amorphous SiO2 slab bearing 4.1 OH per square nanometer of surface, band of the O-H stretch of OH bonded to Si (one mode per cell) at the reacting site before the step (O)2Hf(NEtMe)2* + H2O → (O)2Hf(NEtMe)(OH)* + HNEtMe (earlier: Hf(NEtMe)4 binds at O-H and loses NEtMe as HNEtMe, then the grafted group loses NEtMe as HNEtMe to another O-H), 1.5 nm² per periodic cell by GGA-PBEsol (remark: not checked against measurements; one small patch, and a learned potential made the glass; rough, from few k-points) → infrared intensity (per cell, summed over both in-plane directions) 36 km/mol